PtNi6AgAl8 [#65], neutral missing Ni atom (site 2 of 3), 32-site supercell; AM05; DOS within ~0.4 eV of EF 0.356 states/eV per atom
Ti3Mo2Pt [#123], neutral interstitial H atom, 24-site supercell; DFT (PBEsol); DOS within ~0.4 eV of EF 0.883 states/eV per atom
K3Na3Nb8P5O35 [R32]; r2SCAN meta-GGA; DOS within ~0.4 eV of EF 0.150 states/eV per atom
Sr2Pd4PAs3 [P-4m2]; MS-B86bl; DOS within ~0.4 eV of EF 0.493 states/eV per atom
YIrO4 [P21/c]; r2SCAN meta-GGA; DOS within ~0.4 eV of EF 0.577 states/eV per atom
W3GaAl3Ge2 [C2]; r2SCAN+D3(BJ)+SOC; DOS within ~0.4 eV of EF 0.327 states/eV per atom
Sc2Ni2Si [Immm], Ga substituting for Si, 16.7% Ga; HSE06 hybrid DFT; DOS within ~0.4 eV of EF 0.459 states/eV per atom
YPd6Sb4 [#187]; r2SCAN+D3(BJ); DOS within ~0.4 eV of EF 0.423 states/eV per atom